Simulation summary

Task: estimate the HSE result for La on Zr's site next to W on Hf's site in HfZrO4 (Pc) (polar orthorhombic phase, Hf and Zr in alternate (001) planes, charge -3, spin 1, about C1 symmetry, nucleus: Zr with 7 O at 2.06 to 2.22 Å, 3.46 Å from the atom with the most spin) (remark: hardly checked against measurements for such a metal; the isotropic part is numerically unsure by about 3 MHz; the isotropic part lacks core polarization).
Answer: smallest-magnitude principal value of the ⁹¹Zr hyperfine tensor -6.93 MHz, intermediate-magnitude principal value of the ⁹¹Zr hyperfine tensor -7.80 MHz and ⁹¹Zr principal hyperfine coupling constant of largest magnitude -8.74 MHz

Task: estimate the HSE result for a N substitutional on O adjacent to a Zr substitutional on Hf in monoclinic HfO₂ (charge 0, spin 1/2, on the O site with 3 Hf at a mean 2.08 Å, about C1 symmetry, nucleus: Zr with 6 O at 2.04 to 2.25 Å and 1 N at 2.19 Å, part of the defect, 2.19 Å from the atom with the most spin) (remark: this charge is never the stable one; the isotropic part is numerically unsure by about 3 MHz; the isotropic part lacks core polarization).
Answer: smallest-magnitude principal value of the ⁹¹Zr hyperfine tensor 8.88 MHz, intermediate-magnitude principal value of the ⁹¹Zr hyperfine tensor 9.97 MHz and ⁹¹Zr principal hyperfine coupling constant of largest magnitude 11.1 MHz

Task: estimate the HSE result for Hf on Zr's site next to Ti on Zr's site in monoclinic ZrO2 (P21/c) (charge -2, spin 1, about C1 symmetry, nucleus: Zr with 7 O at 1.98 to 2.32 Å, 3.93 Å from the atom with the most spin) (remark: hardly checked against measurements for such a metal; the isotropic part is numerically unsure by about 3 MHz; the isotropic part lacks core polarization).
Answer: smallest-magnitude principal value of the ⁹¹Zr hyperfine tensor 0.69 MHz, intermediate-magnitude principal value of the ⁹¹Zr hyperfine tensor 0.96 MHz and ⁹¹Zr principal hyperfine coupling constant of largest magnitude 1.92 MHz